DFT results

crystal; symmetry; method; result
SrCu2P2; I4/mmm; r²SCAN; "average Bader volume per Sr atom 16.7 Å^3; average Bader volume per Cu atom 13.1 Å^3; average Bader volume per P atom 20.1 Å^3"
Ni(NO3)2; R-3; r2SCAN+U; "average Bader volume per Ni atom 9.2 Å^3; average Bader volume per N atom 5.7 Å^3; average Bader volume per O atom 12.8 Å^3"
MoCrFe; R-3m; r²SCAN; "average Bader volume per Mo atom 15.6 Å^3; average Bader volume per Cr atom 11.2 Å^3; average Bader volume per Fe atom 11.8 Å^3"
YSBr; Pmmn; r2SCAN+rVV10; "average Bader volume per Y atom 14.6 Å^3; average Bader volume per S atom 32.4 Å^3; average Bader volume per Br atom 39.9 Å^3"
Sc2W3Ge4; P21/c; r²SCAN; "average Bader volume per Sc atom 11.0 Å^3; average Bader volume per W atom 17.6 Å^3; average Bader volume per Ge atom 18.4 Å^3"
Pb2ScInS5; Cmc21; r²SCAN; "average Bader volume per Pb atom 24.9 Å^3; average Bader volume per Sc atom 10.4 Å^3; average Bader volume per In atom 17.5 Å^3; average Bader volume per S atom 28.1 Å^3"
Cu2HgGeTe2Se2; Fmm2; r2SCAN+rVV10; "average Bader volume per Cu atom 16.0 Å^3; average Bader volume per Hg atom 27.4 Å^3; average Bader volume per Ge atom 18.9 Å^3; average Bader volume per Te atom 34.3 Å^3; average Bader volume per Se atom 28.5 Å^3"
Ba8Rh2F; C2/m; r2SCAN+rVV10; "average Bader volume per Ba atom 49.2 Å^3; average Bader volume per Rh atom 41.8 Å^3; average Bader volume per F atom 17.8 Å^3"
Ba3Cu2Ga2; C2/m; r²SCAN; "average Bader volume per Ba atom 31.4 Å^3; average Bader volume per Cu atom 25.4 Å^3; average Bader volume per Ga atom 34.7 Å^3"
Mg4Ag2Zn; R-3m; r²SCAN; "average Bader volume per Mg atom 7.6 Å^3; average Bader volume per Ag atom 40.5 Å^3; average Bader volume per Zn atom 25.7 Å^3"
Hf2TiCu; P4/mmm; r²SCAN; "average Bader volume per Hf atom 20.0 Å^3; average Bader volume per Ti atom 14.5 Å^3; average Bader volume per Cu atom 18.3 Å^3"
Li15Si4; I-43d; r²SCAN; "average Bader volume per Li atom 4.0 Å^3; average Bader volume per Si atom 59.9 Å^3"
Sc5Pd4Al; P4/mmm; r²SCAN; "average Bader volume per Sc atom 11.2 Å^3; average Bader volume per Pd atom 25.2 Å^3; average Bader volume per Al atom 25.3 Å^3"
Hf3Zr4; P63/m; r²SCAN; "average Bader volume per Hf atom 24.5 Å^3; average Bader volume per Zr atom 21.9 Å^3"
Y3Te4; Pbam; r2SCAN+rVV10; "average Bader volume per Y atom 16.8 Å^3; average Bader volume per Te atom 46.0 Å^3"
Sc5AuAl4; P4/mmm; r²SCAN; "average Bader volume per Sc atom 12.3 Å^3; average Bader volume per Au atom 28.4 Å^3; average Bader volume per Al atom 25.8 Å^3"
Na3Ce5Cl18; P-6; r2SCAN+U; "average Bader volume per Na atom 10.1 Å^3; average Bader volume per Ce atom 19.0 Å^3; average Bader volume per Cl atom 28.3 Å^3"
HfZrMnFe; F-43m; r²SCAN; "average Bader volume per Hf atom 16.5 Å^3; average Bader volume per Zr atom 15.5 Å^3; average Bader volume per Mn atom 18.8 Å^3; average Bader volume per Fe atom 19.3 Å^3"
NaBiPo2; R-3m; r2SCAN+rVV10; "average Bader volume per Na atom 10.6 Å^3; average Bader volume per Bi atom 28.4 Å^3; average Bader volume per Po atom 49.7 Å^3"
TiCoIn; P-62m; r²SCAN; "average Bader volume per Ti atom 11.3 Å^3; average Bader volume per Co atom 16.8 Å^3; average Bader volume per In atom 19.1 Å^3"
Pd3Si; Pnma; r²SCAN; "average Bader volume per Pd atom 16.2 Å^3; average Bader volume per Si atom 9.4 Å^3"
La4AuGaO; Cmcm; r²SCAN; "average Bader volume per La atom 25.4 Å^3; average Bader volume per Au atom 39.4 Å^3; average Bader volume per Ga atom 37.6 Å^3; average Bader volume per O atom 13.4 Å^3"
Ca3AsP2; P-62m; r2SCAN+rVV10; "average Bader volume per Ca atom 14.5 Å^3; average Bader volume per As atom 36.1 Å^3; average Bader volume per P atom 34.1 Å^3"
Li2AcReN4; Pmn21; r²SCAN; "average Bader volume per Li atom 3.2 Å^3; average Bader volume per Ac atom 22.9 Å^3; average Bader volume per Re atom 12.7 Å^3; average Bader volume per N atom 16.9 Å^3"
C33H33Fe3MoO3P3; R3; r2SCAN+rVV10; "average Bader volume per Mo atom 14.0 Å^3; average Bader volume per Fe atom 10.2 Å^3; average Bader volume per H atom 7.2 Å^3; average Bader volume per C atom 10.8 Å^3; average Bader volume per P atom 13.2 Å^3; average Bader volume per O atom 19.1 Å^3"
Ca; P63/mmc; r²SCAN; average Bader volume per Ca atom 37.4 Å^3
Zn2MnSbO6; P21/m; r2SCAN+U; "average Bader volume per Zn atom 9.3 Å^3; average Bader volume per Mn atom 7.9 Å^3; average Bader volume per Sb atom 8.9 Å^3; average Bader volume per O atom 11.5 Å^3"
Sc8AlC4; I4/m; r²SCAN; "average Bader volume per Sc atom 12.8 Å^3; average Bader volume per Al atom 43.0 Å^3; average Bader volume per C atom 19.5 Å^3"
LaScNi2P2; P-3m1; r²SCAN; "average Bader volume per La atom 20.8 Å^3; average Bader volume per Sc atom 10.4 Å^3; average Bader volume per Ni atom 14.4 Å^3; average Bader volume per P atom 20.2 Å^3"
YPt4In; F-43m; r²SCAN; "average Bader volume per Y atom 14.2 Å^3; average Bader volume per Pt atom 19.3 Å^3; average Bader volume per In atom 18.0 Å^3"
B4H10; P21/c; r2SCAN+rVV10; "average Bader volume per B atom 4.2 Å^3; average Bader volume per H atom 9.7 Å^3"
Y7CoI12; R-3; r2SCAN+rVV10; "average Bader volume per Y atom 17.3 Å^3; average Bader volume per Co atom 34.5 Å^3; average Bader volume per I atom 47.4 Å^3"